{"compound": "CuGaOS", "space_group": "P21/c", "system": "Ga on Cu's site", "method": "HSE06", "remark": "further charges may be stable", "transition level above valence band (+2/0) [eV]": 0.54, "transition level below conduction band (+2/0) [eV]": 0.79}
{"compound": "4H-SiC", "space_group": "P63mc", "system": "As on Si's site, site 2a at 0 0 0", "method": "HSE06", "remark": "further charges may be stable", "transition level below conduction band (+1/0) [eV]": 0.05, "observed": "SiC (4H, P63mc): defect level below the conduction band = 127 meV, or 0.127 eV (for As, donor, cubic site)"}
{"compound": "AsTe₂", "space_group": "Pnma", "method": "r2SCAN+rVV10", "exfoliation energy [meV/Å²]": 29.2, "exfoliation energy [meV/atom]": 169, "layer states at Fermi level [per eV per atom]": 0.34, "layer work function [eV]": 4.45, "layer thickness between outermost nuclei [Å]": 3.33}
{"compound": "skutterudite iridium triphosphide", "space_group": "Im3̄", "system": "(1 1 0) surface, terminated by a half layer of P, with 2 P beneath", "method": "r2SCAN", "mean surface energy [J/m²]": 1.82, "mean tensile surface stress averaged over directions [N/m]": 0.5}
{"compound": "BaSr₂GaO₄F", "space_group": "I4/mcm", "system": "vacant O site (Va_O), in the growth environment that most promotes this defect", "method": "r2SCAN with HSE06 band edges", "remark": "further charges may be stable", "formation energy with Fermi level at valence band top (charge +2) [eV]": -4.06, "formation energy with Fermi level at valence band top (charge +1) [eV]": -1.77, "formation energy with Fermi level at valence band top (charge 0) [eV]": 1.02}
{"compound": "Ni₅Zn₂Al", "space_group": "I4/mmm", "system": "(0 0 1) surface, terminated by 2 Ni, with NiAl beneath", "method": "r2SCAN", "work function [eV]": 4.80}
{"compound": "NbNiTe5", "space_group": "Cmcm", "system": "(021) surface, ending in Te (out of NbTe) over Te", "method": "r2SCAN+rVV10", "work function [eV]": 4.61}
{"compound": "corundum-type Mg4Ta2O9", "space_group": "P-3c1", "system": "Cl on O's site, site 12g at 0.03 0.35 0.92, in the growth that favours it most", "method": "r2SCAN with HSE06 band edges", "formation energy with Fermi level in mid gap [eV]": 1.09}
{"compound": "orthorhombic SiS2", "space_group": "Ibam", "system": "(100) surface, ending in S over Si, from the bulk band edges", "method": "r2SCAN+rVV10", "electron affinity [eV]": 3.33}
{"compound": "MoSe₀.₇₄₃S₁.₂₅₇", "space_group": "R3m", "system": "statistically disordered mixed crystal", "method": "HSE06", "calculated band gap [eV]": 1.47}
{"compound": "Cu2Mg7O9", "space_group": "P-1", "system": "(12-2) surface, ending in Cu2Mg7O9 over Cu2Mg7O9, from the bulk band edges", "method": "HSE06", "ionization energy [eV]": 5.33}
{"compound": "Ca₆Ag₁₆N", "space_group": "Im3̄m", "system": "(2 1 1) surface, terminated by 2 Ag, with Ca₂Ag₂ beneath and, on the other side, Ag-terminated, with 2 Ca beneath", "method": "r2SCAN", "mean surface energy [J/m²]": 0.90, "mean tensile surface stress averaged over directions [N/m]": 0.6}